Simulation summary

Within r2SCAN, Si5Ge3C2 (Cm, monoclinic) (under 3 GPa) is found to have an a of 11.92 Å, a unit cell dimension b of 3.536 Å, a lattice parameter c of 8.785 Å, a density of 3.953 g/cm3, a mean distance to the closest neighbouring atom of 2.024 Å and a smallest first-neighbour distance of silicon of 1.900 Å. Within rev-vdW-DF2, TiSe2 (P63/mmc, hexagonal) is found to have a DOS near E_F (about ±0.2 eV) of 0.408 states/eV per atom, a Voigt–Reuss–Hill shear modulus of 16.46 GPa, a Young's modulus E in the Hill approximation of 43.48 GPa, a total energy relative to the octahedrally coordinated 1T polytype of 130.1 meV per atom and a ν_H of 0.321. Within HSE06, MgHg2ZnTe4 (Pmm2, orthorhombic) (uniaxial ε_[001] = -3%, ε_⊥ = 0) is found to have an electron effective mass m* of 0.09 m0. Bi2TaVO8 (P2/c, monoclinic) was studied in PBEsol, where its calculated band gap equals 2.53 eV.